Calculated properties

At the HSE06 at r2SCAN's lattice level, a phosphorus-for-gallium substitution in GaAs (charge +2, Td symmetry, local vibrational mode: the only one, 3-fold degenerate) shows a harmonic frequency calculated in the 64-atom host supercell with one k-point of 345 cm-1.

At the HSE06 level, boron at an interstitial site in rutile GeO2 (net charge +3 e) shows a smallest eigenvalue of the on-site force-constant matrix of B of 25.7 eV/Å², an on-site force constant of B along the intermediate principal axis of 34.5 eV/Å² and an on-site force constant of B along the stiffest direction of 34.5 eV/Å².

At the r2SCAN+rVV10 level, a C atom (in C4H10AlO; bonded to 3 H and C; one of 2 alike) of the adsorbed product of the step O-H* + AlMe2(OiPr) → O-AlMe(OiPr)* + CH4 on hydroxylated α-Al2O3(0001), with 15.3 bridging OH per nm² (coverage 0.73 per nm²) (remark: the product may have lower forms) shows a height relative to the topmost heavy atom of the surface before adsorption of 3.9 Å.

According to HSE06, F on O's site next to Sc on Hf's site in HfZrO4 (space group Pc) (polar orthorhombic phase, Hf and Zr in alternate (001) planes, charge +1, spin 1/2, on the O site with 2 Hf and 1 Zr at a mean 2.11 Å, about C1 symmetry, nucleus: Hf with 7 O at 2.02 to 2.26 Å, 3.18 Å from the atom with the most spin) (remark: a lower, rearranged state exists; the isotropic part lacks core polarization) has a ¹⁷⁷Hf A-tensor eigenvalue of smallest magnitude of -1.53 MHz, a ¹⁷⁷Hf HFC principal value A_ii (second largest in magnitude) of -2.12 MHz and a ¹⁷⁷Hf HFC principal value A_ii (greatest in magnitude) of -2.16 MHz.

At the r2SCAN+rVV10 with HSE06 band edges level, a bromine-for-antimony substitution in ordered AlSb0.5As0.5 (space group P-4m2) (atomically ordered alloy) shows an E_ZPL (electron capture, initial charge +1) of 0.75 eV, an E_rel (e⁻ capture at q = +1) of 0.95 eV, a mean phonon energy of the q → q − 1 electron-capture transition with q = +1 of 15 meV, a lower-bound Huang-Rhys factor for capture of an electron by the defect with charge +1 of 65.1 and a classical barrier for nonradiative electron capture in the +1 charge state of 0.01 eV.

At the RPBE level, interfacial Fe at coincident Cu(111)/Ru(0001) (interfacial solute density of one atom per 0.72 nm², 13:12 surface cells in coincidence at 16.1°, ruthenium layer strained by -2.7% and -2.7%) (remark: not checked against measurements; an idealized interface, with no sites tried inside the Ru) shows an E_seg,min (from a bulk Cu substitutional site, negative if bound) of -0.42 eV.

At the r2SCAN+rVV10 level, Rh_5 supported on α-cristobalite SiO2(101) at a surface NH2 coverage of 4.9 nm⁻² (lowest-energy structure found, unreacted with the surface) (remark: this method missed its lab check; rests on an intact structure that is metastable against reacting with the surface; the surface is metastable, as it has a lower form) shows a fragmentation energy into adsorbed clusters of 3 and 2 atoms of 1.94 eV.

At the optB88-vdW//rev-vdW-DF2 level, MoOF4 adsorbed on Mo(110) precovered with 10.7 CO per nm² (1.12 nm² cell) (remark: the same calculation in rev-vdW-DF2 missed its lab check on clean surfaces; a ligand has nearly left the adsorbed molecule) shows an E_ads (negative if bound) of -1.05 eV.

At the HSE06 on r2SCAN+rVV10 geometries level, 2H-MoTe2 (P63/mmc) containing 1.6×10²¹ cm⁻³ substitutional I_Te defects (6.25% of Te sites) (bulk layered, fixed cell of the undoped crystal (r2SCAN+rVV10), periodic neutral dopants, 3m site, SOC excluded) (remark: not checked against measurements; another form is close in energy, and other methods may prefer it; its carriers are neither clearly free nor bound) shows a calculated mean energy of the in-gap impurity band above the valence band maximum of 0.98 eV, a calculated minimum energy E_min of the impurity-derived gap states (vs. VBM) of 0.59 eV, a calculated upper edge of the in-gap impurity band relative to the VBM of 1.62 eV, an occupancy of the in-gap impurity band of 32 %, a projection of the in-gap impurity band onto the I atom of 2 % and a fraction of the in-gap impurity band localized on the nearest neighbors of I of 66 %.

According to PBEsol, Pca2₁ HfO2 with Mg on 3.12% and Ta on 6.25% of the cation sites (stress-free boundary conditions, one quasirandom Hf29Ta2MgO64 simulation cell, whole-cell polarization switching that swaps polar and spacer layers) (remark: not checked against measurements) has a ferroelectric switching energy barrier of 77.9 meV per formula unit, a relative energy of the reversed state (initial state = 0, dopants not redistributed) of -1.2 meV per formula unit and a c-axis spontaneous polarization, half the polarization change on switching of 54.2 μC/cm2.

According to ωB97X-D3(BJ), the gas-phase abstraction Zn(C2H5)2 + Cl → Zn(CH3CH)(C2H5) + HCl has a C–H bond distance (reacting bond, first reactant) of 1.11 Å, a Mayer bond index for the C-H bond that reacts in the first reactant of 0.94, a Hirshfeld partial charge on the Zn atom of the first reactant of 0.48 e and a q(C) at the reaction center of reactant 1 (Hirshfeld) of -0.26 e.

According to PBE0-D3(BJ)/SMD//B3LYP-D4 with no outer waters and a literature proton hydration energy, the aqueous half-reaction [TiCl3(OH)(H2O)2] + e⁻ ⇌ [TiCl3(OH)(H2O)2]⁻ (remark: the same calculation in ωB97M-V/SMD missed its lab check; the method's mean absolute error on like measurements is 0.38 V) has a standard reduction potential vs. SHE of -0.02 V.

According to r2SCAN, a complex of a chlorine-for-carbon substitution and a boron-for-silicon substitution in 4H-SiC (lowest-energy configuration for each charge state) (remark: not checked against measurements) has a (+2/+1) defect level above the top of the valence band of 1.69 eV, a pressure derivative of the (+2/+1) level position above the valence-band maximum of 5 meV/GPa and a pressure derivative of the (+2/+1) level depth below the conduction-band minimum of -2 meV/GPa.

At the LAK on r2SCAN geometries level, a Zn atom (bonded to 4 O; 3.83 Å from the defect) at interstitial H (charge -1; as H on metal; nearest metals In at 1.9 Å, In at 2.0 Å, In at 3.0 Å, Zn at 3.5 Å and Zn at 3.6 Å) in amorphous 2:1:3 indium-gallium-zinc oxide (remark: such values missed their lab check; a learned potential made the glass; usually not the lowest form at this charge; includes a lasting rearrangement of the glass) shows a ⁶⁷Zn C_Q of 40.6 MHz.

According to HSE06 ΔSCF on r2SCAN geometries, an O atom (of a hydroxyl; neighbours Zn at 2.00 Å (which has 3 O), In at 2.14 Å (5 O); H at 0.963 Å; 0.96 Å from the defect) at interstitial H (charge -1; as a hydroxyl; nearest metals Zn at 2.6 Å, In at 2.7 Å, Ga at 3.4 Å, Ga at 3.5 Å and Zn at 3.6 Å) in InGaZnO4 in a low-density amorphous state at 5.24 g/cm³ (remark: a learned potential made the glass; metals trap two of the electrons, and in HSE06 such forms are almost never as stable as charge +1; includes a lasting rearrangement of the glass; without the cell's charged background, about 0.2 eV higher per unit of positive charge) has an oxygen 1s core-level binding energy minus its mean value in the film without defects of 1.37 eV.

According to r2SCAN on HSE06 geometries, a complex of a titanium-for-hafnium substitution and an aluminum-for-hafnium substitution in HfO2 (space group Pca21) (charge 0, spin 1/2, about C1 symmetry, nucleus: O with 1 Ti at 1.84 Å and 2 Hf at 2.23 to 2.37 Å, 2.76 Å from the atom with the most spin) (remark: a lower, rearranged state exists; the electron may be partly the host's own; in a test radical the isotropic part was over 25% off the all-electron value) has an isotropic hyperfine interaction with the oxygen-17 nucleus of -9.08 MHz and a ¹⁷O dipolar hyperfine coupling T (A∥ = a_iso + 2T) of -6.81 MHz.

At the r2SCAN level, an O atom (of a hydroxyl; neighbours Ga at 1.98 Å (which has 6 O), In at 2.23 Å (7 O); H at 0.964 Å; 0.96 Å from the defect) at interstitial H (charge -1; as a hydroxyl; nearest metals Ga at 2.6 Å, In at 2.7 Å, Ga at 2.8 Å, Ga at 3.1 Å and Ga at 3.2 Å) in amorphous In-Ga-O with In:Ga = 1:5 (remark: such values missed their lab check; a learned potential made the glass; metals trap two of the electrons, and in HSE06 such forms are almost never as stable as charge +1; includes a lasting rearrangement of the glass) shows a nuclear quadrupole coupling constant C_Q of ¹⁷O of -7.33 MHz and a η_Q of 0.69.

According to r2SCAN+rVV10 + harmonic transition-state theory on rescaled r2SCAN geometries and vibrations, Ar migration by the interstitial mechanism in TaN (space group P-6m2) (at rest Ar takes a site of N and pushes that atom out, in the fastest direction, along [001]) (remark: not checked against measurements; the small cell strains the interstitial, raising its energy; a lower, broken-up form of the interstitial isn't counted; the small cell strains the saddle, raising its energy; a lower path may have been missed; most of the impurity would be trapped at vacancies, so a measured diffusivity would be lower; reaching this path from the most stable site may cost more) has a log10 diffusivity (m²/s, T = 100 °C) of -43.2, a log10 diffusivity (m²/s, T = 400 °C) of -27.1, a log10 diffusivity (m²/s, T = 800 °C) of -19.6, an activation energy for diffusion from the Arrhenius slope at 400 °C of 2.68 eV and a common logarithm of the diffusion frequency factor D₀ in m²/s at 400 °C of -7.0.

At the HSE06 level, a near-interface V_O–F complex for SiO2 on polar-face 4H-SiC (0.7 Å deep in amorphous SiO2 measured from interface 2, SiO2 on the (000-1) C face of 4H-SiC) (remark: one site in one model; shallow levels aren't counted; its depth differs with its charge) shows a thermodynamically stable charge state with E_F at the 4H-SiC valence band maximum of 0.00 e and a thermodynamically stable charge state with the Fermi level at the 4H-SiC CBM of -1 e.

At the LAK on r2SCAN geometries level, an O atom (bonded to 1 In and 3 Zn; to 4 Zn without the defect; 2.74 Å from the defect) at interstitial H (charge -1; as H on metal; nearest metals Zn at 1.6 Å, In at 2.2 Å, Zn at 2.4 Å, In at 3.1 Å and Zn at 3.1 Å) in amorphous In-Zn-O with In:Zn = 1:2 (remark: such values missed their lab check; a learned potential made the glass; usually not the lowest form at this charge) shows a nuclear quadrupole coupling constant C_Q of ¹⁷O of 3.18 MHz.

At the binary-encounter-Bethe (BEB) theory on Hartree-Fock orbitals with an ωB97M-V threshold level, gaseous PtMe3(NH2) (name: amidotrimethylplatinum) (remark: not checked against measurements) shows a total electron-impact ionization cross section Q_ion(10 eV) of 0.302 Å², a total electron-impact ionization cross section Q_ion(12 eV) of 0.882 Å², a total electron-impact ionization cross section Q_ion(15 eV) of 2.49 Å², a total electron-impact ionization cross section Q_ion(20 eV) of 6.37 Å², a total electron-impact ionization cross section Q_ion(30 eV) of 11.9 Å² and a total electron-impact ionization cross section Q_ion(50 eV) of 16.6 Å².

At the r2SCAN level, diamond (Fd-3m) with In on 1.56% of the C sites (2.8×10²¹ cm⁻³) (periodic array of neutral dopants, at the undoped r2SCAN lattice) shows an average relative lattice constant change expected on relaxing the supercell of 1.540 % and a relative change in lattice parameter per unit dopant concentration of 5.56 Å3.

According to transition-state theory on r2SCAN+rVV10, the reaction CH3* + H* → CH4(g) (recombinative desorption) at an adatom and the nearest rest atom (Ge-CH3 and Sn-H) on otherwise clean 2×2 adatom reconstruction of Ge(111) (surface cell area 1.66 nm²) (remark: this method missed its lab check on barriers) has a log10(k/s⁻¹) at 300 °C of -5.2, a log10(k/s⁻¹) at 400 °C of -2.4 and a log10(k/s⁻¹) at 500 °C of -0.4.

At the HSE06 level, a complex of a nitrogen monovacancy and an oxygen-for-nitrogen substitution in GaN (overall spin moment 1 μB when the defect charge is +1, 0 μB when it is 0) shows a (+1/0) defect level above the top of the valence band of 2.54 eV and a (+1/0) defect level below the bottom of the conduction band of 0.67 eV.